Calculated properties

H₃O⁺-assisted hydrolysis of Si(GeH₃)₃–GeH₃ (a cluster mimicking SiGe) at the Si–Ge bond in water, reactants plus 3 explicit H2O, etchant conc. 1 M, direct non-adduct route; ωB97M-V/C-PCM//B3LYP-D4 (remark: this method missed its lab check; the change with temperature is unreliable; probably too high, as the hydronium must stay beside the bond; ωB97M-V's barriers for Ge and SiGe are far above those from measured etch rates); log10 of the pseudo-first-order Eyring rate constant per bond in s⁻¹ at 80 °C and 1 mol/L etchant -20.5; log10 of the pseudo-first-order Eyring rate constant per bond in s⁻¹ at 160 °C and 1 mol/L etchant -16.2
interstitial Ag in amorphous W₃₉Si₂₃N₃₈, optimized from starting points in the largest free-volume pockets, avg. over sites; r2SCAN (remark: a learned potential made the glass); electrons lost by Ag at the lowest-barrier hop's transition state (Bader analysis) 0.20 e; atoms-in-molecules (AIM) volume of Ag at the saddle of the easiest diffusion jump 16.9 Å^3; on-site magnetic moment of silver at the saddle point of the lowest-activation-energy hop 0 Bohr magnetons; nearest-neighbour distance of Ag at the saddle point of the lowest-barrier hop 2.23 Å
PtAl₂ (platinum dialuminide) (Fm-3m), suspended 0.94 nm diameter [100]-oriented nanowire, periodic Al₁₆Pt₈ cell of 24 atoms, current parallel to the wire, at 300 K; r2SCAN (remark: not checked against measurements); G_ball (ΔE_F = -0.2 eV) 3.14 G₀; G_ball (ΔE_F = -0.1 eV) 4.56 G₀; G_ball (ΔE_F = +0.1 eV) 5.96 G₀; G_ball (ΔE_F = +0.2 eV) 6.66 G₀
a-Ga₂O₃, Ga atom (bonded to 4 O; 3.68 Å from the defect) at an O vacancy holding two H (charge 0; as two H on metals; the missing O was bonded to 3 Ga; nearest metals Ga at 1.7 Å, Ga at 2.1 Å, Ga at 2.9 Å, Ga at 3.2 Å and Ga at 3.5 Å); r2SCAN (remark: such values missed their lab check; a learned potential made the glass); ⁷¹Ga quadrupole coupling constant (C_Q) -25.6 MHz; quadrupolar asymmetry parameter η_Q 0.07
post-reaction complex for the gas-phase silyl transfer Ga(CH₃)₃ + Si₂Cl₆ → Ga(SiCl₃)(CH₃)₂ + SiCl₃CH₃, 2S+1 = 1; ωB97M-V//ωB97X-D3(BJ) (remark: not checked against measurements); 298 K enthalpy referenced to the isolated reactants -93.1 kJ mol⁻¹
cyclo[CCCH2CCHCHCHCH] adsorbed on Al/Cu-terminated θ-CuAl2(101); r2SCAN+rVV10//rev-vdW-DF2 (remark: the same calculation in rev-vdW-DF2 missed its lab check); energy of formation from CH₄(g) and H₂(g) 11.51 eV
N on O's site near the interface of amorphous SiO2 on amorphous InGaZnO4, 6.3 Å into the amorphous InGaZnO4 from interface 2; HISS (remark: one site in one model; a metastable level in HSE06; the glass itself may hold the carrier; the same calculation in HSE06 missed its lab check); defect level (+1/0) above E_V of a-InGaZnO₄ 2.81 eV; defect level (0/-1) above E_V of a-InGaZnO₄ 2.73 eV
the aqueous reaction Si(OH)3(OCH3) + H3PO4 → CH3OH + Si(OH)3(OP(O)(OH)2), undissociated molecules at 1 mol/L in pure water, no explicit solvent; r2SCAN-D4/SMD//B3LYP-D4 (remark: checked against only a few measurements); ΔG_rxn at 25 °C -2.0 kJ mol⁻¹
gaseous hmds, name: bis(trimethylsilyl)aminyl radical; G0W0@ωB97X-D3(BJ)//ωB97X-D3(BJ) (remark: not checked against measurements); ionisation energy of occupied level 7, counted from the highest, degenerate levels grouped 11.7 eV; ionisation energy of occupied level 8, counted from the highest, degenerate levels grouped 12.0 eV; ionisation energy of occupied level 9, counted from the highest, degenerate levels grouped 12.2 eV; ionisation energy of occupied level 10, counted from the highest, degenerate levels grouped 13.6 eV; ionisation energy of occupied level 11, counted from the highest, degenerate levels grouped 13.9 eV; ionisation energy of occupied level 12, counted from the highest, degenerate levels grouped 14.3 eV
CuO(cod)* → CuO* + cod* step on the (111) facet of Cu, cod: 1,5-cyclooctadiene; optB88-vdW//rev-vdW-DF2 (remark: this method puts whole depositions too far uphill); ΔE_rxn (species adsorbed separately) 1.03 eV
O vacancy with added S near the interface of SiO₂ on Si₀.₅Ge₀.₅(001) strained to Si, within Si₀.₅Ge₀.₅, 0.3 Å from interface no. 1; r2SCAN (remark: one site in one model; not checked against measurements); detachment energy of sulfur as a free atom, with the charge state staying at 0 4.92 eV; sulfur binding energy referenced to the free atom (Fermi energy at the Si₀.₅Ge₀.₅ valence-band maximum, positive if favourable) 4.92 eV; S removal energy referenced to the free atom at E_F = (E_c + E_v)/2 of Si₀.₅Ge₀.₅ (positive if bound) 4.92 eV; binding energy relative to an isolated S atom with the Fermi level at the conduction band minimum of Si₀.₅Ge₀.₅ (positive = bound) 4.92 eV
bare monoclinic ZrO2(-111), surface Zr atom (bonded to 6 O and H; 1.1 Å below the adsorbate-free surface's top heavy atom) beside intact adsorbed SiH3(NiPr2), coverage 0.75 per nm²; PBEsol ΔSCF on r2SCAN+rVV10 geometries (remark: its lab check passed, but had no case like this; less sure for a transition metal in a compound); Zr 3d5/2 core-level shift with respect to the substrate line -0.01 eV
amorphous In-Ga-Zn-O (In:Ga:Zn = 2:1:3), O atom (bonded to 1 In, 1 Ga and 1 Zn; 2.84 Å from the defect) at interstitial H (charge -1; as a hydroxyl; nearest metals Zn at 2.4 Å, Ga at 2.4 Å, Zn at 2.4 Å, Zn at 2.7 Å and Ga at 3.1 Å); HSE06 on r2SCAN geometries (remark: such values missed their lab check; a learned potential made the glass; it may ionize in a larger cell; metals trap two of the electrons, and in HSE06 such forms are almost never as stable as charge +1); C_Q(¹⁷O) 5.35 MHz
the reaction SiCl4* → SiCl3* + Cl* on Si-terminated TaSi2(10-12) precovered with 15.7 F per nm², 1.53 nm² cell; r2SCAN+rVV10//rev-vdW-DF2 (remark: the same calculation in rev-vdW-DF2 missed its lab check on clean surfaces' barriers; the layer has a lower arrangement that the search missed; the barrier may be far too high, as the path may not begin at the reactant's lowest pose; the surface itself rearranges; counts from the reactant's rearranged layer; the top may be too high, as its layer is in a higher form than the reactant's; the search may have missed a lower arrangement of the layer; may include a further rebuilding of the surface); E_a,app (from the gas-phase reactant) 1.76 eV
single Ag adatom on clean Si(100)-p(2×2) with buckled dimers; HSE06//r2SCAN+rVV10 (remark: the same calculation in r2SCAN+rVV10 missed its lab check on barriers); hopping barrier along the easiest diffusion direction 0.332 eV; hopping diffusion barrier along the second easiest direction 0.626 eV
the reaction MoOCl* → MoO* + Cl* on Si-terminated Mo3Si(110) precovered with 14.8 Si per nm², 1.35 nm² cell; RPBE//rev-vdW-DF2 (remark: the surface itself rearranges; an adsorbed state may be short-lived; the layer rearranges into a higher form than its reference, and a lower one may exist; the layer has a lower arrangement that the search missed); reverse activation energy relative to the separately adsorbed products 0.31 eV
reaction Rh(acac)(cod)* → Rh(cod)* + acac* on Rh(211) precovered with 5.6 CH3 per nm², 1.78 nm² cell, acac: acetylacetonate, cod: 1,5-cyclooctadiene; rev-vdW-DF2 (remark: this method missed its lab check on clean surfaces' barriers; the barrier may be too high, as the path starts above the reactants' lowest state; the clean surface was searched harder than the layer; DFT didn't follow the whole path); transition-state energy relative to that on the clean surface, both referenced to the gas phase 2.62 eV
gaseous MoCl4(thf), name: tetrachloro(tetrahydrofuran)molybdenum; ωB97M-V//ωB97X-D3(BJ) (remark: not checked against measurements); adiabatic ionization potential 8.21 eV
hydroxylated monoclinic HfO2(-111), with 2.3 terminal OH, 2.3 bridging OH and 2.3 H2O per nm², C atom (bonded to 2 H, N and C; one of 4 alike) of intact adsorbed Hf(NEtMe)4, coverage 0.76 per nm²; HSE06 ΔSCF on r2SCAN+rVV10 geometries (remark: its lab check passed, but had no case like this; at best metastable, as a reacted form is lower; a bond of the surface opens); C 1s core-level binding energy (CLBE, from the surface's pre-adsorption vacuum level, aligned to one measured peak) 290.05 eV
amorphous In-Ga-Zn oxide (In:Ga:Zn = 1:4:1), Zn atom (neighbours O at 1.95, 1.97, 2.03 and 2.07 Å; nearest metal Zn at 2.93 Å; 5.41 Å from the defect) at an O vacancy holding one H (charge 0; as H on metal; the missing O was bonded to 1 In and 2 Ga; nearest metals Ga at 1.7 Å, In at 2.2 Å, Ga at 2.9 Å, Ga at 3.2 Å and Ga at 3.6 Å); LAK on r2SCAN geometries (remark: not checked against measurements; a learned potential made the glass; it may ionize in a larger cell; the isotropic part lacks core polarization; this form is never the stable one in HSE06); isotropic ⁶⁷Zn hyperfine coupling constant 23.4 MHz; principal ⁶⁷Zn hyperfine coupling constant of smallest magnitude 20.7 MHz; intermediate-magnitude principal value of the ⁶⁷Zn hyperfine tensor 22.0 MHz; largest-magnitude ⁶⁷Zn A-tensor principal component 27.5 MHz
zinc-blende indium monophosphide (F-43m), sulfur-on-phosphorus substitution paired with a hydrogen interstitial, lowest-energy structure taken separately for each charge; DD-r2SCAN (remark: the pair may not be bound); lowest eigenvalue of the elastic dipole tensor in charge state +2, with the Fermi level at the VBM (positive for lattice expansion) 6.7 eV; middle eigenvalue of the elastic dipole tensor, charge state +2, E_F at the valence band maximum (positive for lattice expansion) 7.1 eV; largest principal value of the elastic dipole tensor in charge state +2 with the Fermi level at the VBM (positive for lattice expansion) 9.9 eV
layered hexagonal (held flat) GaN with In on 16.7% of the cation sites, clamped to the wurtzite phase's (0001) plane at +3% biaxial strain, one quasi-random Ga40In8N48 cell; PBEsol (remark: the same calculation in HSE06 missed its lab check); theoretical bandgap (counting any defect levels) 1.12 eV
amorphous Ga-Zn oxide (Ga:Zn = 1:1), O atom (of a hydroxyl; neighbours Ga at 1.88 Å (which has 4 O), Zn at 2.00 Å (5 O); H at 0.966 Å; 0.97 Å from the defect) at interstitial H (charge +1; as a hydroxyl; nearest metals Ga at 2.4 Å, Zn at 2.4 Å, Ga at 3.0 Å, Zn at 3.1 Å and Zn at 3.5 Å); LAK with a full core hole on r2SCAN geometries (remark: such values missed their lab check; a learned potential made the glass); shift in the O K-edge absorption threshold with respect to the same atom without the defect 0.49 eV; O K-edge XAS centroid shift vs. the same atom in the defect-free structure 0.66 eV
OH⁻-mediated Ge–O bond scission in the GeO₂ model cluster Ge(OGeH₃)₂(OH)-OGeH₃ in water, 3 additional explicit water molecules, 1 M etchant, associative mechanism; B3LYP-D4/C-PCM (remark: this method missed its lab check); Gibbs free energy rise ΔG (25 °C, between the two barrier-defining points of ωB97M-V) 53.5 kJ mol⁻¹
B1 magnesium monoxide, sodium-on-magnesium substitution paired with a magnesium-site vacancy, charge +1, spin 2, about C2v symmetry, nucleus: O with 5 Mg at 2.12 to 2.23 Å, 2.91 Å from the atom with the most spin, mean of 2 alike; HSE06; ¹⁷O A-tensor eigenvalue of smallest magnitude 16.2 MHz; ¹⁷O HFC principal value A_ii (second largest in magnitude) 17.4 MHz; ¹⁷O HFC principal value A_ii (greatest in magnitude) -67.2 MHz; core-polarization contribution to the ¹⁷O isotropic hyperfine coupling constant 23.9 MHz
OH⁻ attack on the Si-Si bond of SiH₂(NH₂)-SiH₃ in water (cluster model of silicon-rich silicon nitride), 3 additional explicit water molecules, 1 M etchant, associative mechanism; LC-ωPBE-D3(BJ)/SMD//B3LYP-D4 (remark: this method missed its lab check); Gibbs free energy of the reactant complex relative to the separated reactants at 25 °C 29.5 kJ mol⁻¹; G_rel of the Si–O bond-forming, H-transfer transition state TS1 (25 °C, zero at separated reactants) 40.4 kJ mol⁻¹; ΔG of the first intermediate (adduct) vs. separated reactants at 25 °C 22.1 kJ mol⁻¹; G_rel of the second TS (Si–Si bond rupture, 25 °C, zero at the isolated reactants) 46.3 kJ mol⁻¹; Gibbs free energy of the second intermediate (bond cleaved, new group on the central atom) relative to the separated reactants at 25 °C 18.1 kJ mol⁻¹; Gibbs free energy change at 25 °C from the isolated reactants to the third transition state (transfer of hydrogen) 20.2 kJ mol⁻¹
wurtzite GaN with 12.5% Be and 12.5% Ge on the cation sublattice, unstressed, disorder represented by a single Ga₃₆Be₆Ge₆N₄₈ quasirandom cell; r2SCAN (remark: not checked against measurements); unit-cell edge length a 3.136 Å; c-axis lattice constant 5.107 Å
4H-polytype SiC(0001) with every topmost Si atom bearing one OH, ordered monolayer of the silanetriol C10H7F17O3Si (O-H* + R-Si(OH)3 → O-Si(OH)2R* + H2O, R = 1H,1H,2H,2H-perfluorodecyl), 3.05 molecules/nm², 1 per cell; rev-vdW-DF2 (remark: not checked against measurements; on the hexagonally stacked one of this polytype's two terraces; the silanes aren't cross-linked; the reference surface relaxed to a lower form); reaction energy per molecule relative to the uncoated surface and gas-phase molecules (negative = favorable) -1.17 eV; energy change per unit area on reaction of the gas with the uncoated surface (negative if energy is released) -3.6 eV/nm²
gaseous NF2, name: nitrogen difluoride; binary-encounter-Bethe (BEB) theory on G0W0 levels//ωB97X-D3(BJ) (remark: this method missed its lab check); total electron-impact ionization cross section at the peak 4.03 Å²
an O vacancy near the interface of HfO2 on Ge(001), 0.4 Å into the amorphous HfO2 from interface 1, the upper (001) face of Ge against HfO2, total charge 0, reaction: the O vacancy + H2 → 2 H on its cations; r2SCAN (remark: one path at one site in one model; the bonds that change differ from those named; not checked against measurements); E_IS relative to neutral site + H₂(g) 0.04 eV; TS energy referenced to the separated reactants, neutral site and gas-phase H₂ 1.39 eV; E_FS − E(site⁰) − E(H₂, gas) -0.43 eV
amorphous In-Ga-Zn-O (In:Ga:Zn = 1:3:6), H atom (neighbours Zn at 1.69 Å (which has 2 O), Zn at 1.79 Å (3 O); nearest O at 2.52 and 2.61 Å) at an O vacancy with one H 2.9 Å away (charge -1; as H on metal; the missing O was bonded to 1 Ga and 3 Zn; the metals nearest to the vacant site are Zn at 1.7 Å, Ga at 1.7 Å, Zn at 1.7 Å, Zn at 2.6 Å and Zn at 2.9 Å); LAK on r2SCAN geometries (remark: such values missed their lab check, which had only other elements; a learned potential made the glass; metals trap two of the electrons, and in HSE06 such forms are almost never as stable as charge +1); NQCC C_Q for ²H -0.038 MHz; quadrupolar asymmetry parameter η_Q 0.80
amorphous In-Ga-Zn-O (In:Ga:Zn = 3:1:1), In atom (bonded to 6 O; 3.91 Å from the defect) at an O vacancy (charge +2; the missing O was bonded to 1 In and 2 Ga; nearest metals Ga at 2.1 Å, Ga at 2.2 Å, In at 2.8 Å, In at 3.4 Å and In at 3.5 Å); HSE06 on r2SCAN geometries (remark: such values missed their lab check, which had only other elements; a learned potential made the glass); ¹¹⁵In NQCC (C_Q) -197 MHz